Calculations on a dilute Ru solute in hexagonal WC in P-6m2 with DFT (r2SCAN) yield a solution energy of Ru on the W site of 0.83 eV, a heat of solution of ruthenium on the tungsten sublattice at the solubility limit of 0.83 eV, a ΔV per Ru-for-W substitution of -1.7 Å3 and an E_b(Ru_W–vacancy) of 0.43 eV.